We ran r2SCAN meta-GGA on the (0001) surface of RhCu3Ga3 in P63/m (6.2 Å film) and found that its WF is 4.7 eV.
When the (110) surface of MgSO4 in I41/amd (11.6 Å film) is calculated with r2SCAN+rVV10, the E_vac − E_VBM is 8.3 eV.
When Al substituting for Sn in SnB2O3F2 in P31m (1 in 8) is calculated with vdW-DF (remark: doubtful: it includes the strain energy of another functional's geometry), the ΔE_sub is -0.3 eV.
We ran MS0 on BaAgSi(11-20) surface in P6_3/mmc, hexagonal (t_film = 8.7 Å) and found that its DOS within ~0.2 eV of EF is 0.780 states/eV per atom.
We ran PBEsol+DMFT on Bi_Mn in LaMn2SiN in Cmcm, orthorhombic (1-in-12 replacement) (remark: not the ground state) and found that its max. long-lived d moment (PM state) is 2.798 μ_B and its highest instantaneous on-site magnetic moment of the d electrons is 3.177 μ_B.
When K3In2Br5 in I4/mmm is calculated with r2SCAN+SOC (remark: doubtful: it includes the strain energy of another functional's geometry), the E_f is -1.6 eV atom⁻¹.
We ran r2SCAN meta-GGA on Mo_Ni^× in MoNi3 in Pm-3n, cubic (32-atom host supercell) and found that its mean radial displacement of the defect's first coordination shell (positive outward) is 0.034 Å and its maximum displacement of a host atom from its unrelaxed position is 0.067 Å.
We ran rVV10 on a 2D sheet of Ag2TeI6 in P-31m, trigonal (number of layers: 4) and found that its cleavage energy Ecl is 0.3 J/m².
We ran WC on a (110)-oriented film of Sc2PtSn (roughly 9 angstroms thick, using the ordered phase's crystallographic axes) and found that its DOS within ~0.2 eV of EF is 0.442 states/eV per atom.
When the (010) surface of SmSeO3Cl in Pnma (3.6 Å film) is calculated with HISS, the electron affinity (EA) is 3.9 eV.
We ran r2SCAN meta-GGA on Va_N^× (site 1 of 2) in B5N2PAs2 in Cm, monoclinic (30-atom host supercell) and found that its mean radial displacement of the defect's first coordination shell (positive outward) is 0.265 Å and its maximum displacement of a host atom from its unrelaxed position is 0.522 Å.
We ran AM05 on KScSeTe(11-20) surface in R3m, rhombohedral (t_film = 4.1 Å) and found that its electron affinity (EA) is 2.8 eV.
When Si10C9Br in P3m1, trigonal (middle dopant–dopant configuration) is calculated with mBEEF (remark: doubtful: it includes the strain energy of another functional's geometry), the defect pairing energy (negative when pairing is favourable) is -0.868 eV.
We ran HSE06 hybrid DFT on Sc_Ti (6-fold site) in Ti2Co in Fd-3m, cubic (1-in-16 replacement) (remark: doubtful: the average over energy may be far from the value at the Fermi level itself, and can even change the other way) and found that its DOS within ~0.4 eV of EF is 0.679 states/eV per atom.
When a neutral Fe vacancy (site 3 of 4) in MgSc3Fe8 in R3m (36-atom cell) is calculated with r2SCAN meta-GGA, the DOS within ~0.4 eV of EF is 0.777 states/eV per atom, the electron spin polarization in an energy window around EF is -37.05 %, the total spin moment per cell is 42.66 μ_B and the max. atomic spin moment ms is 2.352 μ_B.
When scandium monogermanide(101) surface in I4_1/amd, tetragonal (t_film = 7.6 Å) is calculated with AM05 (remark: doubtful: it includes the strain energy of another functional's geometry), the E_surf is 1.5 J/m².
We ran HSE06 hybrid DFT on a neutral Ge vacancy (site 2 of 2) in Zn3Ga2Ge3N8 in P-4 (32-atom cell) and found that its computed highest occupied to lowest unoccupied eigenvalue gap is 0.587 eV, its total spin moment per cell is 4 μ_B and its max. atomic spin moment ms is 0.645 μ_B.
We ran r2SCAN meta-GGA on HfPd3Al2(10-10) surface in P-3m1, trigonal (t_film = 7.7 Å) and found that its WF is 3.7 eV.
We ran DFT (PBEsol) on SrLa5In4(110) surface in P4/mmm, tetragonal (t_film = 5.5 Å) and found that its DOS within ~0.2 eV of EF is 1.151 states/eV per atom.
We ran HSE06 hybrid DFT on Ti6CuNi in P4/mmm and found that its computed E_gap is 0.0 eV.
We ran PET-OMat-S (machine-learned potential) on Pt_Ni^× (next to 4 Co, 4 Ni and 4 Pt) in FeCo2PtNi4 in P4mm, tetragonal (32-atom supercell, elemental reference states) and found that its ΔEf is 0.2 eV.
When Va_Pd^× (next to 4 Cu, 4 Pd and 4 Sn) in Pd4Cu3Sn2 in C2/m, monoclinic (36-atom host supercell) is calculated with r2SCAN meta-GGA, the mean radial displacement of the defect's first coordination shell (positive outward) is -0.038 Å and the maximum displacement of a host atom from its unrelaxed position is 0.114 Å.
We ran DFT (PBEsol) on Sc3Ag3Te4Se2 in C2/m, monoclinic (remark: doubtful: the gap is so narrow that the bands may be crossed or inverted) and found that its computed E_gap is 0.1 eV.
When In4BSb5 in Cm is calculated with DFT-LDA, the DOS within ~0.4 eV of EF is 0.079 states/eV per atom.
We ran DFT (PBEsol) on the (0001) surface of SnTe2 in P-3m1 (17.1 Å film) and found that its ⟨dNN⟩ is 3.007 Å, its film thickness measured between the outermost atomic centers is 14.58 Å and its min. internuclear distance is 2.964 Å.
We ran SOGGA11 on Au_Mg (site 3 of 3) in Ba2Mg4Sn3Ge in C222, orthorhombic (1-in-12 replacement) (remark: doubtful: it includes the strain energy of another functional's geometry) and found that its ΔE_sub is 0.1 eV.
When Ge_Al in SrTiPt2Al in I-4m2, tetragonal (1-in-5 replacement) is calculated with OFR2, the DOS within ~0.4 eV of EF is 0.853 states/eV per atom.
When C_B in Cr2NiB2 in P4/mbm, tetragonal (1-in-16 replacement) is calculated with r2SCAN meta-GGA, the DOS within ~0.4 eV of EF is 0.694 states/eV per atom.
When Pb_Sn in Cd2SnGeP4 in I-4, tetragonal (1-in-4 replacement) is calculated with PBEsol+D3, the computed largest spacing between adjacent energy levels near the Fermi level is 0.459 eV and the computed highest occupied to lowest unoccupied eigenvalue gap is 0.459 eV.
When a (010)-oriented film of Ti3V2C5 (thickness ≈ 8 Å) is calculated with DFT-LDA, the WF is 4.5 eV.
We ran DFT (PBEsol) on Cd_Au in Ba2LaAu in P4mm, tetragonal (1-in-8 replacement) and found that its ΔE_sub is 0.9 eV.
We ran r2SCAN meta-GGA on AgGaS2O8 in C2/m, monoclinic and found that its E_f is -1.5 eV atom⁻¹.